## triclinic Ag2Ni5Ge4O14 (space group No. 2)
r2SCAN meta-GGA results
total magnetic moment per atom: 0.08 μB per atom

## trigonal WMoS2Te2 (space group No. 156), +6.75% shear, axes [1-100] and [11-20]
GW (G₀W₀@PBE) results
remark: doubtful: the k-points may have missed a band edge, or a crossing of bands
theoretical band-gap energy: 0.64 eV

## Cu2ZnSnS4 (space group I-4)
HSE06 hybrid DFT results
theoretical lowest direct bandgap: 1.137 eV

## monoclinic HfGe2SiO8 (space group No. 12)
SevenNet-0+D3(BJ) (machine-learned potential) results
K_0: 219 GPa

## orthorhombic ScTaIn2As2 (space group No. 22)
DFT (PBEsol) results
unit-cell parameter a: 5.319 Å
unit cell dimension b: 9.119 Å
lattice constant c: 9.338 Å
mass per unit volume: 8.877 g cm⁻³
average distance from each atom to its closest neighbor: 2.791 Å
distance from arsenic to the closest atom in its first coordination shell: 2.789 Å

## CuCo2Pd (space group P4mm)
r2SCAN meta-GGA results
total magnetic moment per atom: 0.98 μB per atom

## VNb2TaO8 (space group P2/m), -1% biaxial strain in the (100) plane
PBE+U results
remark: doubtful: the run may have ended in a false, metastable or unconverged electronic or spin state
DOS within ~0.4 eV of E_F: 0.350 states/eV per atom
spin polarization P close to the Fermi level: 26.46 %
maximum site-projected spin moment: 2.197 μ_B

## trigonal TiS2 (space group No. 164)
PBE+D3(BJ) results
remark: without LO-TO splitting
highest optical phonon frequency at Γ: 384 cm^-1